DFT results

1. BiCuS (P1), for T = 300 K: r²SCAN intragranular κ_lat along the a axis (grain size 100 nm) 1.3 W/m-K, phonon thermal conductivity in the b direction inside one 100 nm grain 0.88 W/m-K, lattice thermal conductivity κL of an individual 100 nm crystallite along the c axis 0.44 W/m-K
2. RhHf2N2 (I4/mmm): PBEsol+SOC electron–phonon coupling constant λ 0.34, percentage of the electron-phonon coupling constant λ from the three lowest branches 47 %, superconducting critical temperature Tc 0.00 K, Tc (anisotropic) 0.34 K, γ (with electron-phonon mass enhancement) 4.4 mJ/(K² mol of formula units), density of states at the Fermi level for both spins 0.28 per eV per atom
3. MnNaO4V (Pnma): r2SCAN+U phonon contribution to the Helmholtz free energy (T = 50 K) 65 meV per atom, phonon contribution to the Helmholtz free energy (T = 100 K) 63 meV per atom, phonon contribution to the Helmholtz free energy (T = 200 K) 51 meV per atom, phonon contribution to the Helmholtz free energy (T = 298 K) 33 meV per atom, phonon contribution to the Helmholtz free energy (T = 600 K) -62 meV per atom, phonon contribution to the Helmholtz free energy (T = 1000 K) -242 meV per atom
4. GaMg2O6Sb (R3), for T = 300 K: r²SCAN median MFP of heat-carrying phonons 72 nm, median phonon group velocity (heat-carrying modes) 4.2 km/s, median phonon scattering time for heat-carrying modes 14 ps
5. Mg2OS (Pmmn): r²SCAN distance to the convex hull 68 meV per atom, E_coh per atom 4.56 eV atom⁻¹, calculated density 2.90 g/cm³
6. Ca2O16Zr7 (R-3), holes: r2SCAN+SOC Seebeck coefficient α for a doping density of 1e+18/cm³ at 600 K 724 uV/K, Seebeck coefficient α for a doping density of 1e+19/cm³ at 600 K 526 uV/K, Seebeck coefficient α for a doping density of 1e+20/cm³ at 600 K 327 uV/K, Seebeck coefficient α for a doping density of 1e+21/cm³ at 600 K 133 uV/K
7. Na4Ag2AsP (Amm2), at 300 K: r²SCAN frequency ω at which the normalized cumulative κL of 100 nm grains reaches 50% 48 cm⁻¹, frequency ω at which the normalized cumulative κL of 100 nm grains reaches 90% 130 cm⁻¹
8. AuCaIn2 (Cmcm): r²SCAN plasma frequency along the a axis 5.0 eV, plasma energy ħω_p in the b direction 4.1 eV, plasma energy along the c axis 4.5 eV
9. GaLa5Se8 (I-4): r2SCAN+rVV10 upper limit of the phonon spectrum 208 cm⁻¹, highest LO phonon frequency at Γ 208 cm⁻¹, average phonon frequency 115 cm⁻¹, Debye temperature from the first moment of the phonon density of states 221 K, largest phonon band gap 0 cm⁻¹, phonon zero-point energy EZP 21.4 meV per atom
10. BaF7NaZr (Pnma), for T = 300 K: r²SCAN median MFP of heat-carrying phonons 7.2 nm, median phonon group velocity (heat-carrying modes) 2.2 km/s, median phonon scattering time for heat-carrying modes 2.7 ps
11. ordered AlSb0.5As0.5 (P-4m2), electrons: r2SCAN+SOC Seebeck coefficient α for a doping density of 1e+18/cm³ at 600 K -401 uV/K, Seebeck coefficient α for a doping density of 1e+19/cm³ at 600 K -218 uV/K, Seebeck coefficient α for a doping density of 1e+20/cm³ at 600 K -108 uV/K
12. Ba2Ge2Se5 (Pnma), at 600 K: r2SCAN+rVV10 frequency below which phonons contribute 50% of κL 26 cm⁻¹, frequency below which phonons contribute 90% of κL 64 cm⁻¹